| Crystal | Case | Theory | Remark | Result |
|---|---|---|---|---|
| substrate-free ZrO2 film with a thickness of 5 cation layers, cut parallel to the (111) plane of the polar Pca21 crystal | polar along c, each face carrying 4 × 2 F in place of 4 O per 46 Å² | r2SCAN+rVV10 | not checked against measurements | ratio of mid-film to bulk polar displacement along the bulk polar direction 78 %; in-plane polar displacement of cations relative to anions at the film centre (magnitude) 0.230 Å; mid-film polar displacement δ_z (cations relative to anions, z toward the positive face) 0.068 Å |
| substrate-free HfO2 film with a thickness of 6 cation layers, cut parallel to the (010) plane of the polar Pca21 crystal | polar along c, each face carrying 2 NH in place of 2 O per 26 Å² | r2SCAN+rVV10 | not checked against measurements | ratio of mid-film to bulk polar displacement along the bulk polar direction 113 %; in-plane polar displacement of cations relative to anions at the film centre (magnitude) 0.326 Å |
| substrate-free Hf0.5Zr0.5O2 film with a thickness of 8 cation layers, cut parallel to the (101) plane of the polar Pca21 crystal | polar axis along c, alternating Hf and Zr planes, 3 NH3 adsorbed per 37 Å² surface cell on each side | r2SCAN+rVV10 | not checked against measurements; it may have no barrier to the lower form; only metastable | ratio of mid-film to bulk polar displacement along the bulk polar direction 59 %; in-plane polar displacement of cations relative to anions at the film centre (magnitude) 0.178 Å; mid-film polar displacement δ_z (cations relative to anions, z toward the positive face) 0.060 Å |